{"compound": "orthorhombic CuAlSSe", "space_group": "No. 40", "method": "DFT (LDA)", "remark": "doubtful: it includes the strain energy of another functional's geometry", "ΔH_f [eV per atom]": -0.71}
{"compound": "hexagonal Pd6Sn2Si(10-10)", "space_group": "No. 189", "system": "6.0 Å film", "method": "DFT (PBEsol)", "surface energy σ [J/m^2]": 1.40}
{"compound": "tetragonal W3Mo3Pt2", "space_group": "No. 99", "system": "Mn substituting for W (Mn_W) (next to 2 Mo, 4 Pt and 6 W), 1 in 12", "method": "DFT (PBEsol)", "density of states within about 0.4 eV of the Fermi energy [states/eV per atom]": 0.813, "spin polarisation in the vicinity of the Fermi level [%]": -1.71, "total spin moment m_s of the cell [μB]": 1.136, "highest spin moment of any atom [μB]": 1.297}
{"compound": "tetragonal BaRu2AsP", "space_group": "No. 107", "system": "Ge substituting for As (Ge_As), 1 in 5", "method": "MACE-MPA-0 (machine-learned potential)", "substitution energy [eV]": 0.63}
{"compound": "orthorhombic IrIn2BiO8(0 1 0)", "space_group": "No. 65", "system": "3.5 Å film", "method": "hybrid DFT (HSE06)", "remark": "not the ground state", "valence band maximum below the vacuum level [eV]": 6.31}
{"compound": "monoclinic Ca2Mg3Au2Ga(0 1 0)", "space_group": "No. 8", "system": "4.4 Å film", "method": "SOGGA", "remark": "doubtful", "density of states within about 0.2 eV of the Fermi energy [states/eV per atom]": 0.757}
{"compound": "Ba4PdAu", "space_group": "C2/c", "system": "(001) surface, 12.7 Å film", "method": "optB88-vdW", "density of states within about 0.2 eV of the Fermi energy [states/eV per atom]": 0.751}
{"compound": "trigonal CrSCl (chromium thiochloride)", "space_group": "No. 156", "method": "GW (G0W0 from r²SCAN)", "theoretical bandgap [eV]": 2.72}
{"compound": "W2Ir3Co3", "space_group": "P-6m2", "system": "Rh substituting for Ir, 16.7% Rh", "method": "PBEsol+DMFT", "largest long-lived d-shell local moment in the paramagnetic state [μB]": 0.323, "largest unscreened (instantaneous) d-shell local moment [μB]": 1.494}
{"compound": "Ag3Te", "space_group": "Pm-3m", "system": "(311) surface, 7.7 Å film", "method": "r²SCAN+SOC", "remark": "doubtful: it includes the strain energy of another functional's geometry", "surface energy σ [J/m^2]": 0.20}
{"compound": "trigonal Ga3NPAs", "space_group": "No. 156", "system": "neutral vacancy on the Ga sublattice (V_Ga) (site 4 of 6), 36-atom cell", "method": "DFT (PBEsol)", "highest spin moment of any atom [μB]": 0.522}
{"compound": "monoclinic Mg2ZnS3", "space_group": "No. 9", "system": "In substituting for Zn (In_Zn), 1 in 6", "method": "DFT (r2SCAN)", "total spin moment m_s of the cell [μB]": 1, "highest spin moment of any atom [μB]": 0.236}
{"compound": "hexagonal Mg6AuBi2(10-10)", "space_group": "No. 189", "system": "13.2 Å film", "method": "DFT (PBEsol)", "work function φ [eV]": 3.64}
{"compound": "monoclinic YbHO2", "method": "DFT (PBEsol)", "bulk modulus K [GPa]": 130}
{"compound": "hexagonal MgSc2N(10-10)", "space_group": "No. 194", "system": "13.9 Å film", "method": "hybrid DFT (HSE06)", "work function φ [eV]": 3.16}
{"compound": "Ag4Cu", "system": "(001)-cut slab, about 11 Å thick ({103} on the underlying tetragonal axes), with Zn for the outermost Ag", "method": "BEEF-vdW", "work function φ [eV]": 4.28}